* zirconium diboride (ZrB₂) (space group No. 191), added Re atom, kick-out configuration on an B site: DFT (r2SCAN) magnetic moment of Re 0 μB, relaxation volume 31.1 Å³, shortest Re-B distance 2.03 Å